Calculated properties

Compound, Theory, Remark, Standard half-cell reduction potential versus SHE [V]
electrode reaction [TeO(OH)5]⁻ + 2 H⁺ + 2 e⁻ = [TeO2(OH)(H2O)]⁻ + 2 H2O in water, PBE0-D3(BJ)/SMD//B3LYP-D4 with 12 explicit outer waters, the method's mean absolute error on like measurements is 0.19 V, 1.01